| Crystal | System | Theory | Remark | Cation interlayer relaxation Δd_1,2 vs. bulk (counted from the P+ surface) [%] | Cation interlayer relaxation Δd_2,3 vs. bulk (counted from the P+ surface) [%] | Cation interlayer relaxation Δd_3,4 vs. bulk (counted from the P+ surface) [%] | Cation interlayer relaxation Δd_4,5 vs. bulk (counted from the P+ surface) [%] | Cation interlayer relaxation Δd_5,6 vs. bulk (counted from the P+ surface) [%] | Cation interlayer relaxation Δd_6,7 vs. bulk (counted from the P+ surface) [%] |
|---|---|---|---|---|---|---|---|---|---|
| a free-standing (101) film of 8 cation layers cut from polar orthorhombic (Pca21) ZrO2 | polar axis c, with 4 H2O taken up on each face and 1 × (H⁺ taken off on the positive face and H⁺ added on the negative face) per 37 Å² cell | r2SCAN+rVV10 | not checked against measurements | -1.3 | 0.2 | -0.1 | 0.2 | 0.1 | -0.1 |